DFT results

Q: What does PBE0-D3(BJ) on r2SCAN+rVV10 geometries give for one N2 molecule in hydrogenated amorphous silicon carbonitride (SiCN:H) with 21% H (modelled as Si46N32C26H28) (at one cell's bottleneck, in a ring of 11 Si, 5 C and 6 N atoms, centred 1.77 Å from the nearest atom of the undisturbed glass, closest contact N to H 2.08 Å) (remark: not checked against measurements; the glass is a bond-switching model; for the intact gas, which may also react with the glass; counted from a lower form of the glass; the top is approximate, as no saddle converged)?
A: The diffusion energy barrier ΔE_diff (top of the easiest pathway through the glass, with the lowest-energy site as zero) is 0.83 eV.

Q: What does r2SCAN on r2SCAN+rVV10 geometries give for one CO molecule in amorphous Si4O5N2 (at one cell's bottleneck, in a ring of 6 Si, 1 N and 5 O atoms, centred 1.98 Å from the nearest atom of the undisturbed glass, closest contact C to O 2.39 Å) (remark: not checked against measurements; a learned potential made the glass; for the intact gas, which may also react with the glass; a lower site may be missing)?
A: The diffusion energy barrier ΔE_diff (top of the easiest pathway through the glass, with the lowest-energy site as zero) is 1.89 eV.

Task: estimate the rev-vdW-DF2 on r2SCAN+rVV10 geometries result for one Ne atom in non-crystalline HfO₂ (at the migration bottleneck of one glass model, centred 1.56 Å from the nearest atom before gas insertion, tightest contact 2.21 Å from guest Ne to host O) (remark: not checked against measurements; a learned potential made the glass; bonds of the glass change; the gas only turns or shifts at the saddle; a structure isn't fully relaxed).
Answer: diffusion energy barrier ΔE_diff (top of the easiest pathway through the glass, with the lowest-energy site as zero) 2.20 eV

Q: What does r2SCAN+rVV10 give for one N2 molecule in non-crystalline Al₂SiO₅ (remark: not checked against measurements; a learned potential made the glass; in some cells a lower path may be missing, or counted from a lower form of the glass, or the top is approximate, as no saddle converged)?
A: The energy barrier for diffusion along the easiest path through the glass (highest point minus lowest-energy site, median of 5 supercells) is 2.61 eV and the E_diff incl. ZPE (top of easiest path through the glass vs. lowest site, median of 5 cells) is 2.63 eV.

Task: estimate the r2SCAN on r2SCAN+rVV10 geometries result for one H2 molecule in non-crystalline InGaZnO₄ (in the ring of 2 Ga, 1 In, 2 Zn and 5 O atoms forming one cell's bottleneck, centered 1.55 Å from the closest atom of the undeformed glass, with a closest contact of 1.86 Å between H and O) (remark: not checked against measurements; a learned potential made the glass; bonds of the glass change; for the intact gas, which may also react with the glass; the energy may include a settling of the glass).
Answer: diffusion energy barrier ΔE_diff (top of the easiest pathway through the glass, with the lowest-energy site as zero) 1.43 eV

Task: estimate the r2SCAN on r2SCAN+rVV10 geometries result for one Xe atom in Si₄₄N₆₂H₂₆ model of a-SiN:H with 20% hydrogen content (remark: not checked against measurements; the glass is a bond-switching model; in some cells counted from a lower form of the glass).
Answer: energy barrier for diffusion along the easiest path through the glass (highest point minus lowest-energy site, median of 5 supercells) 4.62 eV